r2SCAN run on the Σ3 (112)[1-10] symmetric tilt grain boundary in bcc W, pulled along its normal at 0 K with the lateral lattice held, 20-site bicrystal 2.7 Å across at its narrowest with boundaries 13 Å apart, 450 eV cutoff, strain counted from the clean bicrystal's length finished: W–W separation of the most stretched neighbour pair at 0% strain = 2.74 Å, radius of the largest cavity at a strain of 0%, from its centre to the nearest nucleus = 1.9 Å
r2SCAN run on W5Si3 (I4/mcm, No. 140), W5Si3-type phase, stretched in the [001] direction under uniaxial stress conditions (remark: past the first instability in r2SCAN) finished: spacing of the W-W neighbours stretched most by the load at 7.5% strain in tension = 2.654 Å, spacing of the W-W neighbours stretched most by the load at 10% strain in tension = 2.716 Å, spacing of the W-W neighbours stretched most by the load at 12.5% strain in tension = 2.777 Å, spacing of the W-W neighbours stretched most by the load at 15% strain in tension = 2.839 Å, spacing of the W-W neighbours stretched most by the load at 17.5% strain in tension = 2.901 Å, spacing of the W-W neighbours stretched most by the load at 20% strain in tension = 2.962 Å